Calculated properties

When Na4CTe6O [P-62m, hexagonal] is calculated with SevenNet-0 (machine-learned potential) (remark: doubtful: it relaxed to a cell whose proportions differ from the given one's by over 8%; without LO-TO splitting), the highest zone-center phonon frequency is 628 cm-1.

When CoAgAl2 [P4/mmm, tetragonal] is calculated with DFT (PBEsol) (remark: without LO-TO splitting), the highest zone-center phonon frequency is 354 cm-1.